Calculated properties

* ALD surface step H₂* + F* → HF* + H* on Ru(0001) with 11.8 nm⁻² of preadsorbed F, supercell area of 1.02 nm²: rev-vdW-DF2 H-H distance in the transition state (breaking bond) 0.99 Å, H-F distance in the transition state (forming bond) 1.26 Å, magnitude of the transition state's imaginary frequency (rigid slab) 891 cm-1, net Bader charge on the adsorbate in the transition state -0.36 e, zero-point correction to the forward barrier 0.05 eV